Q: What does GGA-PBEsol give for MgCdSSe (space group #123)?
A: The mean density of states in a window of roughly ±0.4 eV centred on EF is 0.116 states/eV per atom.

Q: What does DFT-LDA give for a neutral Rh vacancy (V_{Rh}) in YRh2Zn3 (space group #191) (36-atom cell)?
A: The mean density of states in a window of roughly ±0.4 eV centred on EF is 0.605 states/eV per atom.

Q: What does r2SCAN meta-GGA give for Ca4Ag3Bi (space group #166)?
A: The mean density of states in a window of roughly ±0.4 eV centred on EF is 0.489 states/eV per atom, the GH is 17.54 GPa, the E_Hill is 45.29 GPa, the elastic constant C11 is 70.82 GPa, the elastic constant C12 is 30.54 GPa and the elastic constant C13 is 24.28 GPa.

Q: What does OFR2 give for Pd13B2 (space group #2)?
A: The mean density of states in a window of roughly ±0.4 eV centred on EF is 1.037 states/eV per atom.

Task: estimate the HSE06 hybrid DFT result for Ag substituting for Au (Ag_{Au}) (next to 2 Au, 2 In and 6 Ni) in Ni2Au2In (space group #15) (1 in 12).
Answer: mean density of states in a window of roughly ±0.4 eV centred on EF 0.374 states/eV per atom

Task: estimate the HSE03 result for La substituting for Sc (La_{Sc}) in ScTaAl4 (space group #216) (1 in 4).
Answer: mean density of states in a window of roughly ±0.4 eV centred on EF 0.246 states/eV per atom

Q: What does HSE06 hybrid DFT give for the neutral Sn self-interstitial (Sn_{i}) in TiTaSn4 (space group #140) (24-atom cell)?
A: The mean density of states in a window of roughly ±0.4 eV centred on EF is 0.365 states/eV per atom.

Task: estimate the HSE06 hybrid DFT result for a neutral Pd-on-Sn antisite (site 2 of 3) in Sr2PdCu3Sn4 (space group P-4m2) (30-atom cell).
Answer: mean density of states in a window of roughly ±0.4 eV centred on EF 0.355 states/eV per atom

Task: estimate the r2SCAN+rVV10 result for Cd substituting for Mn in L12 Mn3Ge (space group Pm-3m) (1 in 24).
Answer: mean density of states in a window of roughly ±0.4 eV centred on EF 0.723 states/eV per atom, spin polarization ratio near the Fermi energy -30.51 %, total spin moment per cell 69.82 μ_B and largest local magnetic moment (spin contribution) 3.374 μ_B

Q: What does r2SCAN meta-GGA give for Sc6PtTe2 (space group #157)?
A: The mean density of states in a window of roughly ±0.4 eV centred on EF is 0.997 states/eV per atom.

Task: estimate the HSE03 result for a neutral Sn vacancy (V_{Sn}) (next to 4 Ge) in SnGe4Si (space group #6) (24-atom cell).
Answer: mean density of states in a window of roughly ±0.4 eV centred on EF 0.133 states/eV per atom

Q: What does r2SCAN+SOC give for Sn substituting for In (Sn_{In}) (site 1 of 2) in In2Al4N3P3 (space group #1) (1 in 4)?
A: The mean density of states in a window of roughly ±0.4 eV centred on EF is 0.129 states/eV per atom.

Q: What does HISS give for In substituting for Ti (In_{Ti}) in CdI2-type TiTe2 (1 in 9)?
A: The mean density of states in a window of roughly ±0.4 eV centred on EF is 0.172 states/eV per atom.

Task: estimate the optB88-vdW result for Al substituting for As (Al_{As}) in BaSbAs (space group #156) (1 in 9) (remark: doubtful: the cells may differ in a second way, such as a distortion that only some of them made, so their differences needn't come from the stated change).
Answer: mean density of states in a window of roughly ±0.4 eV centred on EF 0.423 states/eV per atom

Task: estimate the OFR2 result for Ag2RhBr6 (space group #162).
Answer: mean density of states in a window of roughly ±0.4 eV centred on EF 0.811 states/eV per atom

Task: estimate the GGA-PBEsol result for SnGe2 (space group #25).
Answer: mean density of states in a window of roughly ±0.4 eV centred on EF 0.097 states/eV per atom

Q: What does GGA-PBEsol give for Fe substituting for Ru (site 3 of 3) in Ru3Rh2Co5 (space group P3m1) (11.1% Fe) (remark: doubtful)?
A: The mean density of states in a window of roughly ±0.4 eV centred on EF is 1.163 states/eV per atom, the spin polarization ratio near the Fermi energy is -5.19 %, the total spin moment per cell is 16.87 μ_B and the largest local magnetic moment (spin contribution) is 1.998 μ_B.

Task: estimate the r2SCAN+SOC result for Mg substituting for Cu (Mg_{Cu}) (next to 3 Ga and 6 La) in LaCuGa (space group #157) (1 in 18).
Answer: mean density of states in a window of roughly ±0.4 eV centred on EF 0.551 states/eV per atom

Q: What does HSE06 hybrid DFT give for Bi substituting for Pb (Bi_{Pb}) in Ti6Pb2O (space group #164) (1 in 6)?
A: The mean density of states in a window of roughly ±0.4 eV centred on EF is 0.623 states/eV per atom.

Q: What does GGA-PBEsol give for the neutral P self-interstitial (P_{i}) in Ca4GaP (space group #123) (24-atom cell)?
A: The mean density of states in a window of roughly ±0.4 eV centred on EF is 0.442 states/eV per atom.

Task: estimate the r2SCAN meta-GGA result for As substituting for Bi (As_{Bi}) in BaAgBi (space group #187) (12.5% As).
Answer: mean density of states in a window of roughly ±0.4 eV centred on EF 0.151 states/eV per atom

Q: What does GGA-PBEsol give for Na substituting for Nb (Na_{Nb}) in NbS (space group #156) (1 in 18)?
A: The mean density of states in a window of roughly ±0.4 eV centred on EF is 0.546 states/eV per atom.

Task: estimate the GGA-PBEsol result for Hf substituting for Ti (Hf_{Ti}) in TiMnGa4 (space group #123) (1 in 4).
Answer: mean density of states in a window of roughly ±0.4 eV centred on EF 0.337 states/eV per atom

Task: estimate the r2SCAN+D3(BJ) result for BaCaPdAg (space group C2).
Answer: mean density of states in a window of roughly ±0.4 eV centred on EF 0.465 states/eV per atom